DFT results

[HSE06] α-alumina (R-3c), complex formed by a Ca atom occupying an Al lattice site and interstitial Cu (Ca_Al–Cu_i), minimum-energy configuration at every charge state (remark: the supercell may bias an open shell's anisotropy; not checked against measurements): change in formation energy at a hydrostatic volume change of -1.5% (charge +1, Fermi level at the valence band top) = 574 meV, change in formation energy at a hydrostatic volume change of +1.5% (charge +1, Fermi level at the valence band top) = -560 meV, change in formation energy at -2% biaxial strain in the (001) plane (charge +1, Fermi level at the valence band top) = 1085 meV, change in formation energy at +2% biaxial strain in the (001) plane (charge +1, Fermi level at the valence band top) = -804 meV, change in formation energy at -1% strain under uniaxial stress along [100] in the most favourable orientation (charge +1, Fermi level at the valence band top) = 173 meV, change in formation energy at +1% strain under uniaxial stress along [100] in the most favourable orientation (charge +1, Fermi level at the valence band top) = -160 meV
[HSE06] hafnon (hafnium silicate), complex formed by a F atom occupying an O lattice site and an Y atom occupying a Hf lattice site (FO–YHf), minimum-energy configuration at every charge state (remark: the supercell may bias an open shell's anisotropy; not checked against measurements): change in formation energy at a hydrostatic volume change of -1.5% (charge +1, Fermi level at the valence band top) = 215 meV, change in formation energy at a hydrostatic volume change of +1.5% (charge +1, Fermi level at the valence band top) = -213 meV, change in formation energy at +2% biaxial strain in the (001) plane (charge +1, Fermi level at the valence band top) = -370 meV, change in formation energy at -1% strain under uniaxial stress along [100] in the most favourable orientation (charge +1, Fermi level at the valence band top) = 57 meV, change in formation energy at +1% strain under uniaxial stress along [100] in the most favourable orientation (charge +1, Fermi level at the valence band top) = -132 meV
[HSE06] aluminum nitride, complex formed by a Mg atom occupying an Al lattice site and a S atom occupying a N lattice site (MgAl–SN), minimum-energy configuration at every charge state (remark: not checked against measurements): change in formation energy at a hydrostatic volume change of -1.5% (charge 0) = 321 meV, change in formation energy at a hydrostatic volume change of +1.5% (charge 0) = -315 meV, change in formation energy at -2% biaxial strain in the (001) plane (charge 0) = 722 meV, change in formation energy at +2% biaxial strain in the (001) plane (charge 0) = -718 meV, change in formation energy at -1% strain under uniaxial stress along [100] in the most favourable orientation (charge 0) = 126 meV, change in formation energy at +1% strain under uniaxial stress along [100] in the most favourable orientation (charge 0) = -130 meV
[HSE06] ordered Hf0.5Zr0.5O2 (Pc), complex formed by a Sr atom occupying a Hf lattice site and a Ta atom occupying a Hf lattice site (SrHf–TaHf), ordered phase of the alloy, minimum-energy defect configuration at each q (remark: the supercell may bias an open shell's anisotropy; not checked against measurements): change in formation energy at a hydrostatic volume change of -1.5% (charge -2, Fermi level at the valence band top) = 274 meV, change in formation energy at a hydrostatic volume change of +1.5% (charge -2, Fermi level at the valence band top) = -260 meV, change in formation energy at -2% biaxial strain in the (001) plane (charge -2, Fermi level at the valence band top) = 403 meV, change in formation energy at +2% biaxial strain in the (001) plane (charge -2, Fermi level at the valence band top) = -420 meV, change in formation energy at -1% strain under uniaxial stress along [100] (charge -2, Fermi level at the valence band top) = 13 meV, change in formation energy at +1% strain under uniaxial stress along [100] (charge -2, Fermi level at the valence band top) = -18 meV
[HSE06] wurtzite ZnO (P63mc), Cu on Zn's site next to In on Zn's site, in its lowest form at each charge (remark: a doubtful electronic state; not checked against measurements): change in formation energy at a hydrostatic volume change of -1.5% (charge +1, Fermi level at the valence band top) = 112 meV, change in formation energy at a hydrostatic volume change of +1.5% (charge +1, Fermi level at the valence band top) = -108 meV, change in formation energy at +2% biaxial strain in the (001) plane (charge +1, Fermi level at the valence band top) = -260 meV, change in formation energy at -1% strain under uniaxial stress along [100] in the most favourable orientation (charge +1, Fermi level at the valence band top) = 42 meV, change in formation energy at +1% strain under uniaxial stress along [100] in the most favourable orientation (charge +1, Fermi level at the valence band top) = -36 meV
[HSE06] germanium, complex formed by a vacancy and interstitial F (v_Ge–F_i), minimum-energy configuration at every charge state: change in formation energy at a hydrostatic volume change of -1.5% (charge 0) = -34 meV, change in formation energy at a hydrostatic volume change of +1.5% (charge 0) = 18 meV, change in formation energy at -2% biaxial strain in the (001) plane in the most favourable orientation (charge 0) = -303 meV, change in formation energy at +2% biaxial strain in the (001) plane in the most favourable orientation (charge 0) = -92 meV, change in formation energy at -1% strain under uniaxial stress along [110] in the most favourable orientation (charge 0) = -155 meV, change in formation energy at +1% strain under uniaxial stress along [110] in the most favourable orientation (charge 0) = -42 meV
[HSE06] Si2N2O (Cmc21), C on N's site next to a vacancy of O, in its lowest form at each charge (remark: the supercell may bias an open shell's anisotropy; not checked against measurements): change in formation energy at a hydrostatic volume change of -1.5% (charge 0) = -52 meV, change in formation energy at a hydrostatic volume change of +1.5% (charge 0) = 49 meV, change in formation energy at -2% biaxial strain in the (001) plane (charge 0) = -352 meV, change in formation energy at +2% biaxial strain in the (001) plane (charge 0) = 281 meV, change in formation energy at -1% strain under uniaxial stress along [100] (charge 0) = -154 meV, change in formation energy at +1% strain under uniaxial stress along [100] (charge 0) = 141 meV
[HSE06] CuAu-type In0.5Ga0.5As, Ir atom occupying a Ga lattice site (IrGa), ordered phase of the alloy, minimum-energy defect configuration at each q (remark: not checked against measurements): change in formation energy at a hydrostatic volume change of -1.5% (charge +1, Fermi level at the valence band top) = -16 meV, change in formation energy at a hydrostatic volume change of +1.5% (charge +1, Fermi level at the valence band top) = 16 meV, change in formation energy at -2% biaxial strain in the (001) plane (charge +1, Fermi level at the valence band top) = 106 meV, change in formation energy at +2% biaxial strain in the (001) plane (charge +1, Fermi level at the valence band top) = -62 meV, change in formation energy at -1% strain under uniaxial stress along [100] of the tetragonal cell in the most favourable orientation (charge +1, Fermi level at the valence band top) = 32 meV, change in formation energy at +1% strain under uniaxial stress along [100] of the tetragonal cell in the most favourable orientation (charge +1, Fermi level at the valence band top) = -19 meV
[HSE06] rutile germanium dioxide, Hg atom occupying a Ge lattice site (HgGe), minimum-energy configuration at every charge state (remark: the supercell may bias an open shell's anisotropy; not checked against measurements): change in formation energy at a hydrostatic volume change of -1.5% (charge -1, Fermi level at the valence band top) = 385 meV, change in formation energy at a hydrostatic volume change of +1.5% (charge -1, Fermi level at the valence band top) = -370 meV, change in formation energy at +2% biaxial strain in the (001) plane (charge -1, Fermi level at the valence band top) = -593 meV, change in formation energy at -1% strain under uniaxial stress along [100] (charge -1, Fermi level at the valence band top) = 92 meV, change in formation energy at +1% strain under uniaxial stress along [100] (charge -1, Fermi level at the valence band top) = -89 meV
[HSE06] 4H-silicon carbide, complex formed by a C-on-Si antisite and a C-on-Si antisite (CSi–CSi), minimum-energy configuration at every charge state (remark: not checked against measurements): change in formation energy at a hydrostatic volume change of -1.5% (charge +2, Fermi level at the valence band top) = -336 meV, change in formation energy at a hydrostatic volume change of +1.5% (charge +2, Fermi level at the valence band top) = 312 meV, change in formation energy at -2% biaxial strain in the (001) plane (charge +2, Fermi level at the valence band top) = -652 meV, change in formation energy at +2% biaxial strain in the (001) plane (charge +2, Fermi level at the valence band top) = 708 meV, change in formation energy at -1% strain under uniaxial stress along [100] in the most favourable orientation (charge +2, Fermi level at the valence band top) = -91 meV, change in formation energy at +1% strain under uniaxial stress along [100] in the most favourable orientation (charge +2, Fermi level at the valence band top) = 107 meV
[HSE06] rhombohedral LaAlO3 (R-3c), Sc on Al's site, in its lowest form at each charge (remark: rough, as the host's stress is far from linear; the supercell may bias an open shell's anisotropy; not checked against measurements): change in formation energy at a hydrostatic volume change of -1.5% (charge +1, Fermi level at the valence band top) = 254 meV, change in formation energy at a hydrostatic volume change of +1.5% (charge +1, Fermi level at the valence band top) = -246 meV, change in formation energy at +2% biaxial strain in the (001) plane (charge +1, Fermi level at the valence band top) = -524 meV, change in formation energy at -1% strain under uniaxial stress along [100] in the most favourable orientation (charge +1, Fermi level at the valence band top) = 153 meV, change in formation energy at +1% strain under uniaxial stress along [100] in the most favourable orientation (charge +1, Fermi level at the valence band top) = -39 meV
[HSE06] ferroelectric orthorhombic hafnium oxide, complex formed by an Y atom occupying a Hf lattice site and interstitial H (Y_Hf–H_i), minimum-energy configuration at every charge state (remark: not checked against measurements): change in formation energy at a hydrostatic volume change of -1.5% (charge -2, Fermi level at the valence band top) = 208 meV, change in formation energy at a hydrostatic volume change of +1.5% (charge -2, Fermi level at the valence band top) = -192 meV, change in formation energy at -2% biaxial strain in the (001) plane (charge -2, Fermi level at the valence band top) = 141 meV, change in formation energy at +2% biaxial strain in the (001) plane (charge -2, Fermi level at the valence band top) = -181 meV, change in formation energy at -1% strain under uniaxial stress along [100] (charge -2, Fermi level at the valence band top) = -16 meV, change in formation energy at +1% strain under uniaxial stress along [100] (charge -2, Fermi level at the valence band top) = 15 meV